{"compound": "amorphous Ga-Zn oxide (Ga:Zn = 5:1)", "system": "Ga atom (with a share of the trapped electrons; neighbours O at 1.93, 1.95 and 1.97 Å; nearest metal Zn at 2.60 Å; 1.29 Å from the defect) at an O vacancy (charge 0; the missing O was bonded to 2 Ga and 1 Zn; nearest metals Ga at 1.3 Å, Zn at 1.8 Å, Ga at 2.4 Å, Ga at 2.9 Å and Zn at 3.5 Å)", "method": "DFT-r2SCAN", "remark": "a learned potential made the glass", "excess s-electron population in the atomic sphere over that of the same atom in the absence of the defect": 0.13}
{"compound": "non-crystalline In–Ga–Zn oxide with [In]:[Ga]:[Zn] = 2:3:1", "system": "Ga atom (with a share of the trapped electrons; neighbours O at 1.91, 1.93 and 1.98 Å; nearest metal Zn at 2.46 Å; 1.99 Å from the defect) at an O vacancy holding one H (charge -1; as H on metal; the missing O was bonded to 1 In, 2 Ga and 1 Zn; nearest metals Zn at 1.6 Å, Ga at 2.0 Å, Ga at 2.1 Å, In at 2.5 Å and Ga at 2.9 Å)", "method": "DFT-r2SCAN", "remark": "a learned potential made the glass; it may ionize in a larger cell; metals trap two of the electrons, and in HSE06 such forms are almost never as stable as charge +1", "excess s-electron population in the atomic sphere over that of the same atom in the absence of the defect": 0.20}